First-principles data

crystal; space group; functional; elastic stiffness coefficient c44 [GPa]; Poisson's ratio (Voigt–Reuss–Hill average); speed of sound (longitudinal, polycrystalline) [km/s]; shear sound speed (polycrystalline) [km/s]; Debye temperature derived from elastic moduli [K]
Cs1 Te1 Tl1; P3m1; PET-MAD-S 1.6 (machine-learned potential); 11.78; 0.304; 1.984; 1.052; 97.75
Fe1 Ni1 Pd1 Pt1; I-4m2; EAM (force field); 93.02; 0.382; 4.420; 1.931; 277.2